Computed values

a free-standing (001) film of 8 cation layers cut from monoclinic (P21/c) Hf0.5Zr0.5O2, Hf and Zr in alternate planes, bare by r2SCAN+rVV10 (remark: not checked against measurements) => surface energy (mean of both faces) 1.93 J/m^2, energy measured from that of the bulk P21/c monoclinic structure 401.3 meV per cation, parent bulk phase energy with the monoclinic (P21/c) bulk set to zero 0.4 meV per cation, magnitude of the vacuum-level step across the film 0.17 eV
Al (Fm-3m), (5 -1 1) surface, unreconstructed, vicinal to (100) by r2SCAN+rVV10 on rescaled PBEsol geometries (remark: not checked against measurements) => surface energy 1.30 J/m^2
Ir (iridium) (Fm-3m, no. 225), (243) facet, vicinal to (111), no surface reconstruction by RPBE on rescaled PBEsol geometries (remark: not checked against measurements) => surface energy 2.45 J/m^2
unsupported 6-cation-layer HfO2 (100) slab cleaved from the monoclinic P21/c phase, H2O uptake: 3 per 27 Å² per face by LDA on r2SCAN+rVV10 geometries (remark: the same calculation in r2SCAN+rVV10 missed its lab check) => surface energy (mean of both faces, relative to the crystal and free H2O at 0 K) -0.96 J/m^2, ΔE per adsorbed H2O with respect to the clean film (negative when adsorption is favored) -1.694 eV
a free-standing (100) film of 8 cation layers cut from anatase (I41/amd) TiO2, 2×1 cell, with 7 H2O taken up on each face per 72 Å² cell by r2SCAN on r2SCAN+rVV10 geometries (remark: the same calculation in r2SCAN+rVV10 missed its lab check) => surface energy (mean of both faces, relative to the crystal and free H2O at 0 K) -0.55 J/m^2, ΔE per adsorbed H2O with respect to the clean film (negative when adsorption is favored) -0.856 eV
freestanding (011)-oriented nonpolar Pbcn ZrO2 thin film with a thickness of 8 cation layers, indices for (a, b, c) = (5.0, 5.6, 5.2) Å, 3 H2O(ads) per 38 Å² on each side by PBEsol on r2SCAN+rVV10 geometries (remark: the same calculation in r2SCAN+rVV10 missed its lab check; the Pbcn crystal isn't quite a minimum) => surface energy (mean of both faces, relative to the crystal and free H2O at 0 K) -0.20 J/m^2
Cu (copper) (Fm-3m, no. 225), crystal surface cut parallel to the (9 9 -1) plane, vicinal to (110), no surface reconstruction by PBEsol (remark: not checked against measurements) => surface energy 1.89 J/m^2
free-standing α-Al2O3 in the corundum structure (R-3c, (01-12) slab, thickness = 8 cation layers), indices for (a, b, c) = (4.8, 4.8, 13.0) Å, 2 H2O(ads) per 24 Å² on each side by PBEsol on r2SCAN+rVV10 geometries (remark: the same calculation in r2SCAN+rVV10 missed its lab check) => surface energy (mean of both faces, relative to the crystal and free H2O at 0 K) -0.44 J/m^2, ΔE per adsorbed H2O with respect to the clean film (negative when adsorption is favored) -1.726 eV
freestanding (100)-oriented film of rocksalt MgO (Fm-3m, 6 cation layers thick), clean surface by HSE06 on r2SCAN+rVV10 geometries (remark: not checked against measurements) => surface energy (mean of both faces) 0.98 J/m^2, energy relative to the bulk rock salt (Fm-3m) phase 178.1 meV per cation, magnitude of the vacuum-level step across the film 0.01 eV
Rh2Si (Pnma, no. 62), (100) facet, outer planes as cut: Si/Rh/Rh/Rh at depths of 0.0/0.3/1.1/1.3 Å, axes: 5.5 × 3.9 × 7.4 Å by RPBE//rev-vdW-DF2 (remark: not checked against measurements) => surface energy 2.03 J/m^2
HfSi (hafnium monosilicide) (Pnma, no. 62), (011) facet, outer planes as cut: Hf2/Hf2/Si2/Si2 at depths of 0.0/0.8/1.6/2.2 Å, axes: 6.9 × 3.8 × 5.2 Å by r2SCAN+rVV10//rev-vdW-DF2 (remark: not checked against measurements) => surface energy (at mid-range chemical potentials) 3.21 J/m^2
VAl3 (vanadium trialuminide) (I4/mmm, no. 139), (101) facet, outer planes as cut: Al/V/Al/Al at depths of 0.0/0.9/1.7/2.6 Å, axes: 3.8 × 3.8 × 8.3 Å by optB88-vdW//rev-vdW-DF2 (remark: not checked against measurements) => surface energy (at mid-range chemical potentials) 2.24 J/m^2